LiMn2N2F2 [Cm, #8], -0.5% biaxial strain parallel to (001) / PBE+U (remark: not the ground state; doubtful) / hole effective mass (harmonic mean over directions): 6.707 mₑ
SnPbZrHfO6 [Imm2, #44] / PBEsol / hole effective mass (harmonic mean over directions): 0.594 mₑ
tetragonal ZrOS [P4/nmm] / PBEsol / hole effective mass (harmonic mean over directions): 0.454 mₑ
H4SnN2F2 [C2/m, #12], +2.25% shear deformation between [001] and [010] / GLLB-SC (remark: doubtful) / hole effective mass (harmonic mean over directions): 1.182 mₑ